DFT results

We ran the study of a defect (r2SCAN, against HSE06's band edges, with one trapped carrier's self-interaction removed) on Sr_Sn in Al2SnO5 (space group Cmcm) and found that its E_f(defect) at E_F = (E_V + E_C)/2 for the most favorable chemical potentials is 4.38 eV.
We ran the study of a defect (r2SCAN+rVV10, against HSE06's band edges) on Cu_i in Ag2SnTe2Se (space group Cmc21) and found that its E_f(defect) at E_F = (E_V + E_C)/2 for the most favorable chemical potentials is 0.58 eV and its formation energy of the interstitial with the Fermi level at midgap, referenced to the pure element is 0.34 eV.
When Sb_P in chalcopyrite zinc germanium diphosphide is calculated with the study of a defect (r2SCAN, against HSE06's band edges), the E_f(defect) at E_F = (E_V + E_C)/2 for the most favorable chemical potentials is 0.62 eV.
When Pd_Ga in Ag2Ga2Te3S (space group C2) is calculated with the study of a defect (r2SCAN+rVV10, against HSE06's band edges), the E_f(defect) at E_F = (E_V + E_C)/2 for the most favorable chemical potentials is 1.59 eV and the formation energy of the defect on its preferred site (Fermi level at midgap, most favourable chemical potentials) is 1.59 eV.
When Pb_Cd in CdZnS2 (space group P-4m2) is calculated with the study of a defect (r2SCAN, against HSE06's band edges), the E_f(defect) at E_F = (E_V + E_C)/2 for the most favorable chemical potentials is 1.06 eV.
We ran the study of a defect (r2SCAN, against HSE06's band edges) on interstitial Ag in Y2Si2O7 (space group P21/m) and found that its E_f(defect) at E_F = (E_V + E_C)/2 for the most favorable chemical potentials is 2.63 eV and its formation energy of the interstitial with the Fermi level at midgap, referenced to the pure element is 2.63 eV.
When Ge_Ga in zinc gallium oxide spinel is calculated with the study of a defect (r2SCAN, against HSE06's band edges), the E_f(defect) at E_F = (E_V + E_C)/2 for the most favorable chemical potentials is -1.15 eV.
When Cd_In in beta-indium(II) selenide is calculated with the study of a defect (r2SCAN+rVV10, against HSE06's band edges), the E_f(defect) at E_F = (E_V + E_C)/2 for the most favorable chemical potentials is 0.65 eV.
When Bi_S in Ag2S3 (space group Fdd2) is calculated with the study of a defect (r2SCAN+rVV10, against HSE06's band edges), the E_f(defect) at E_F = (E_V + E_C)/2 for the most favorable chemical potentials is 0.37 eV.
When Li_i in Zr3SnO8 (space group P-43m) is calculated with the study of a defect (r2SCAN, against HSE06's band edges), the E_f(defect) at E_F = (E_V + E_C)/2 for the most favorable chemical potentials is 0.79 eV and the formation energy of the interstitial with the Fermi level at midgap, referenced to the pure element is -1.19 eV.
We ran the study of a defect (r2SCAN+rVV10, against HSE06's band edges) on H_i in CsBa2As5 (space group Cmc21) and found that its E_f(defect) at E_F = (E_V + E_C)/2 for the most favorable chemical potentials is 1.15 eV.
We ran the study of a defect (r2SCAN, against HSE06's band edges) on Mg_i in CdZn3Se4 (space group P-43m) and found that its E_f(defect) at E_F = (E_V + E_C)/2 for the most favorable chemical potentials is 1.15 eV and its formation energy of the interstitial with the Fermi level at midgap, referenced to the pure element is -0.27 eV.
When H_i in Cs2LiCl3 (space group Cmcm) is calculated with the study of a defect (r2SCAN, against HSE06's band edges), the E_f(defect) at E_F = (E_V + E_C)/2 for the most favorable chemical potentials is 2.08 eV.
We ran the study of a defect (r2SCAN+rVV10, against HSE06's band edges) on Co on Te's site in TaTeCl9 (space group C2/c) and found that its E_f(defect) at E_F = (E_V + E_C)/2 for the most favorable chemical potentials is 1.99 eV.
We ran the study of a defect (r2SCAN+rVV10, against HSE06's band edges) on Ta_Bi in bismuth disulfide (BiS2) (space group C2/m) and found that its E_f(defect) at E_F = (E_V + E_C)/2 for the most favorable chemical potentials is 2.16 eV.
When Sb_Hf in Hf2(CN2)N2 (space group P-3m1) is calculated with the study of a defect (r2SCAN, against HSE06's band edges), the E_f(defect) at E_F = (E_V + E_C)/2 for the most favorable chemical potentials is 2.33 eV.